First-principles data

Within SevenNet-0 (machine-learned potential), Y$_2$Ni$_2$Te (P$\bar{6}$m2) (+2% biaxial strain in the (0001) plane, other dimensions held) is found to have a total energy per atom referenced to zero strain of 8.348 meV/atom and a ⟨σ$_∥$⟩ (tension positive) of 2.866 GPa.